With DFT-r2SCAN, we obtain for F2OPb2 [P42/nmc] a mean Bader basin volume (Pb) of 24.9 Å³, a mean Bader basin volume (O) of 14.4 Å³ and a mean Bader basin volume (F) of 15.8 Å³.

Calculations on In2TaF8 [P-1] with r²SCAN+rVV10 yield an electrons per atom (filled shells, In 5s) of 1.2, a band centre from the Fermi level (filled shells, In 5s) of -4.19 eV, an electrons per atom (filled shells, In 5p) of 0.7, a band centre from the Fermi level (filled shells, In 5p) of -5.56 eV, an electrons per atom (filled shells, Ta 5d) of 2.0 and a band centre from the Fermi level (filled shells, Ta 5d) of -8.60 eV.

With DFT-r2SCAN, we obtain for BiSSc2 [R-3m] an absorption of a small sphere in water (400 to 700 nm) of 17 μm²/μm³ and an absorption of a small sphere in water (700 to 1350 nm) of 7.5 μm²/μm³.

With DFT-r2SCAN, we obtain for Al2NZr3 [P4132] an energy of formation of -0.97 eV/atom.

Calculations on AlPd3Y2 [P63/mmc] with DFT-r2SCAN yield a nearest neighbours (Pd–Al) of 2.63 Å and a nearest neighbours (Y–Pd) of 3.01 Å.

With DFT-r2SCAN, we obtain for MgPd3 [Fm-3m] a states at the Fermi level of 0.27 per eV per atom.

Calculations on Au3Ge4 [C2/m] with DFT-r2SCAN yield an absorption of a small sphere in water (400 to 700 nm) of 12 μm²/μm³ and an absorption of a small sphere in water (700 to 1350 nm) of 3.0 μm²/μm³.

With DFT-r2SCAN, we obtain for Co2Ge4La3 [C2/m] an energy of formation of -0.68 eV/atom.

Calculations on Ga2Pd4ScY [P-6m2] with DFT-r2SCAN yield an interband ε2 (3 eV) of 11 and an interband ε2 (5 eV) of 8.2.

Calculations on CoHf2Zr [Pnma] with DFT-r2SCAN yield a quadrupole coupling size (Zr) of 20.4 MHz, a highest NQR line (Zr) of 5.55 MHz, a field gradient Vzz (Co) of 8.85 ×10²¹ V/m², a field gradient's asymmetry (Co) of 0.35, a quadrupole coupling size (Co) of 89.9 MHz and a highest NQR line (Co) of 19.0 MHz.

Calculations on RhRu3Zr4 [Pmmm] with DFT-r2SCAN yield a field gradient Vzz (Rh) of 1.68 ×10²¹ V/m² and a field gradient's asymmetry (Rh) of 0.44.

Calculations on CuGaPt2Y [I-4m2] with DFT-r2SCAN yield a field gradient Vzz (Ga) of -1.39 ×10²¹ V/m², a field gradient's asymmetry (Ga) of 0.00, a quadrupole coupling size (Ga) of 5.76 MHz and a highest NQR line (Ga) of 2.88 MHz.

Calculations on AgCaZn5 [Pnma] with DFT-r2SCAN yield a nearest neighbours (Zn–Zn) of 2.50 Å, a nearest neighbours (Ag–Zn) of 2.67 Å and a nearest neighbours (Ca–Zn) of 3.00 Å.

Calculations on Al8V [I4/mmm] with DFT-r2SCAN yield a field gradient Vzz (V) of 1.87 ×10²¹ V/m², a field gradient's asymmetry (V) of 0.29, a quadrupole coupling size (V) of 2.35 MHz and a highest NQR line (V) of 0.500 MHz.

With DFT-r2SCAN, we obtain for Al3La2Pd4Zn [P-4m2] a quadrupole coupling size (Zn) of 12.0 MHz and a highest NQR line (Zn) of 3.61 MHz.

Calculations on K3Co(NO2)6 [Fm-3] with r²SCAN+U yield a distance to the next valence band of 0.00 eV.

With DFT-r2SCAN, we obtain for C4RuSc3 [Immm] a colour CIELAB (L*) of 72, a colour CIELAB (a*) of 1, a colour CIELAB (b*) of 0.00 and a colour CIELAB (C*) of 1.

Calculations on As4Ni4V3 [Pm] with DFT-r2SCAN yield a log moment slope with log volume of 2.52 and a hydrostatic bulk modulus of 136 GPa.

Calculations on CSY2 [R3m] with DFT-HSE06 yield a computed least direct gap of 1.07 eV and a computed band gap with spin-orbit coupling of 1.07 eV.

Calculations on Pb2AuUS5 [Cmc21] with r²SCAN+rVV10 yield a computed band gap of 0.45 eV.

With r²SCAN+rVV10, we obtain for InLaTe2 [R3m] a distance to the next valence band of 1.10 eV.

Calculations on N3PSi [Cc] with DFT-r2SCAN yield a shear modulus of 116 GPa, a Young's modulus of 275 GPa, a Poisson ratio of 0.19, a density of 2.99 g/cm³, a hydrostatic bulk modulus of 144 GPa and a universal anisotropy index of 0.58.

Calculations on CsMo6Te7 [R-3] with r²SCAN+rVV10 yield a mean Bader charge (Cs) of 0.79 e, a mean Bader charge (Mo) of 0.53 e and a mean Bader charge (Te) of -0.57 e.

With DFT-r2SCAN, we obtain for Ag4AlBa [P-6m2] a quadrupole coupling size (Al) of 2.93 MHz and a highest NQR line (Al) of 0.880 MHz.